Simulation summary

At the DFT (r2SCAN) level, ordered ZnS0.5Se0.5 [I-42d, #122] shows an orientationally averaged effective hole mass (harmonic average) of 0.342 m_0.
According to MS2, Pt3Rb2S2Se2 [Fmm2, #42] ((1,1) superlattice) has an orientationally averaged effective hole mass (harmonic average) of 0.993 m_0.
At the DFT (r2SCAN) level, wurtzite MgSe shows an orientationally averaged effective hole mass (harmonic average) of 0.642 m_0.
At the DFT (PBEsol) level, Cu2ScAlO4 [R-3m] (1 + 1 superlattice) (remark: doubtful: two programs disagree under PBEsol) shows an orientationally averaged effective hole mass (harmonic average) of 1.079 m_0.
According to DFT (PBEsol), ordered CaMgTa0.5Nb0.5N3 [P1, #1] ((2,2) superlattice) has an orientationally averaged effective hole mass (harmonic average) of 0.570 m_0.
At the rSCAN level, MgCdSe2 [I-42d] shows an orientationally averaged effective hole mass (harmonic average) of 0.420 m_0.
At the MS0 level, BiNb2O8Sb [Cm, #8] ((1,1) superlattice) (remark: doubtful) shows an orientationally averaged effective hole mass (harmonic average) of 2.590 m_0.
According to BLYP, yttrium bismuth oxide (YBiO3) [P3m1, #156] ((1,1) superlattice) has an orientationally averaged effective hole mass (harmonic average) of 0.597 m_0, a Hill-averaged shear modulus G_H of 34.04 GPa, an aggregate Young's modulus Y (VRH) of 93.24 GPa, a maximum zone-centre phonon frequency ω_max of the modelled cell of 430.2 cm⁻¹, a VRH Poisson's ratio of 0.370 and a longitudinal wave speed c_L in a polycrystal of 4.724 km/s.
According to SCAN+rVV10, LaBrClI [Pm] (3 + 3 superlattice) has an orientationally averaged effective hole mass (harmonic average) of 1.336 m_0.
At the DFT (PBEsol) level, SSeSn [Pc, #7] ((2,2) superlattice) shows an orientationally averaged effective hole mass (harmonic average) of 0.476 m_0.
At the DFT (PBEsol) level, ordered Hg0.5Zn0.5S [Cm, #8] shows an orientationally averaged effective hole mass (harmonic average) of 0.178 m_0.
According to DFT (PBEsol), CdHgMg4S2SeTe3 [Cm, #8] ((2,2) superlattice) has an orientationally averaged effective hole mass (harmonic average) of 0.241 m_0.
At the AM05 level, Ca2MoWO8 [I-4] (1 + 1 superlattice) (remark: doubtful) shows an orientationally averaged effective hole mass (harmonic average) of 2.141 m_0.
At the DFT (r2SCAN) level, MgS2Se2Sr3 [P4mm, #99] ((2,2) superlattice) shows an orientationally averaged effective hole mass (harmonic average) of 0.527 m_0.
At the DFT (PBEsol) level, A-La2O3 (remark: doubtful) shows an orientationally averaged effective hole mass (harmonic average) of 1.557 m_0.
According to HLE16, AgGa3As2Se2 [P-4m2] has an orientationally averaged effective hole mass (harmonic average) of 0.259 m_0.
At the EV93 level, Mg4ZnHgAs4 [P3m1] (1 + 1 superlattice) (remark: doubtful: the gap is so narrow that the bands may be inverted) shows an orientationally averaged effective hole mass (harmonic average) of 0.285 m_0.
According to DFT (r2SCAN), 3R-CuInO2 (remark: doubtful) has an orientationally averaged effective hole mass (harmonic average) of 3.197 m_0.
According to DFT (r2SCAN), Na2RhSbSe4 [P21/m, #11] ((2,2) superlattice) has an orientationally averaged effective hole mass (harmonic average) of 0.827 m_0.
At the DFT-LDA level, CN2Zn [R-3m, #166] (remark: doubtful) shows an orientationally averaged effective hole mass (harmonic average) of 0.855 m_0.
At the DFT (PBEsol) level, BiK2S2SbTe2 [P21/m, #11] ((2,2) superlattice) (remark: doubtful) shows an orientationally averaged effective hole mass (harmonic average) of 0.892 m_0.
At the MN15-L level, Cs2BiSbS4 [R3m] (1 + 1 superlattice) shows an orientationally averaged effective hole mass (harmonic average) of 1.709 m_0.
According to MS-PBEl, LiBS2 [I-42d] has an orientationally averaged effective hole mass (harmonic average) of 0.517 m_0 and a median of the energy distribution of optical transitions of 7.469 eV.
According to DFT (r2SCAN), CsKNbVN4 [Pmm2] (2 + 2 superlattice) (remark: doubtful) has an orientationally averaged effective hole mass (harmonic average) of 0.376 m_0.
At the DFT (r2SCAN) level, bismuth indium oxide (BiInO3) [P63/mmc, #194] shows an orientationally averaged effective hole mass (harmonic average) of 1.347 m_0.
According to optB88-vdW, strontium lithium copper oxide (SrLiCuO2) [Imma, #74] ((1,1) superlattice) has an orientationally averaged effective hole mass (harmonic average) of 0.870 m_0.
According to DFT (r2SCAN), ordered InBr0.5Cl0.5 [Pmmn, #59] ((4,4) superlattice) (remark: doubtful) has an orientationally averaged effective hole mass (harmonic average) of 0.277 m_0.
At the DFT (PBEsol) level, lanthanum scandium aluminum oxide (LaScAl2O6) [P4/mmm, #123] ((1,1) superlattice) shows an orientationally averaged effective hole mass (harmonic average) of 0.825 m_0, a Hill-averaged shear modulus G_H of 128.0 GPa, an aggregate Young's modulus Y (VRH) of 319.5 GPa, a VRH Poisson's ratio of 0.248, a longitudinal wave speed c_L in a polycrystal of 8.335 km/s and an aggregate shear-wave velocity V_S of 4.823 km/s.
According to revTPSS, NaYbSe2 [P63/mmc] has an orientationally averaged effective hole mass (harmonic average) of 0.437 m_0.
At the hybrid DFT (HSE06) level, ordered RbAlAs0.5P0.5 [P2/c, #13] ((2,2) superlattice) shows an orientationally averaged effective hole mass (harmonic average) of 0.452 m_0.
At the DFT (PBEsol) level, Hg2Mg4S2SeTe3 [Cm, #8] (remark: doubtful: the gap is so narrow that the bands may be inverted) shows an orientationally averaged effective hole mass (harmonic average) of 0.131 m_0.
At the DFT (r2SCAN) level, cesium thallium nickel selenide (CsTlNiSe2) [Imm2, #44] (remark: doubtful) shows an orientationally averaged effective hole mass (harmonic average) of 1.656 m_0.